Mg2La3In4 (C2/m), neutral Mg-on-In antisite (3-fold site), 36-atom cell / HSEsol / density of states within about 0.4 eV of the Fermi level: 0.506 states/eV per atom
Mg5Pt6Al (Immm) / r²SCAN / density of states within about 0.4 eV of the Fermi level: 0.216 states/eV per atom
Hf3NbC4 (Cmmm), O_C (next to 4 Hf and 2 Nb), 1 out of 16 / r²SCAN / density of states within about 0.4 eV of the Fermi level: 0.232 states/eV per atom
CaRuBN (P4/nmm), O_N, 1 out of 8 / HSE03 / density of states within about 0.4 eV of the Fermi level: 0.393 states/eV per atom
ScSb (scandium antimonide) (P63/mmc), Sb_i^×, calculated in a cell of 32 atoms / vdW-DF / density of states within about 0.4 eV of the Fermi level: 0.318 states/eV per atom
MgHfAl2 (P4/mmm), Ag_Mg, 1 out of 8 / AM05 / density of states within about 0.4 eV of the Fermi level: 0.328 states/eV per atom
Pt2Au4GaSn5 (P1), pair in the far arrangement / HSEsol / density of states within about 0.4 eV of the Fermi level: 0.308 states/eV per atom
YFe4Ni8 (C2/m) / r²SCAN / density of states within about 0.4 eV of the Fermi level: 0.788 states/eV per atom / spin polarisation near the Fermi level: -57.86 % / largest spin moment on one atom: 2.900 μB
TiCoGe (Pnma), Si_Ge, 1 out of 8 / DFT-LDA / density of states within about 0.4 eV of the Fermi level: 0.768 states/eV per atom
TaSi2 (P3112), V substituting for Si, 1 in 18 / DFT-LDA / density of states within about 0.4 eV of the Fermi level: 0.359 states/eV per atom
PdAu2Zn2 (R-3m) / HSE / density of states within about 0.4 eV of the Fermi level: 0.201 states/eV per atom
V5Au (P2/m) / vdW-DF2 / density of states within about 0.4 eV of the Fermi level: 1.174 states/eV per atom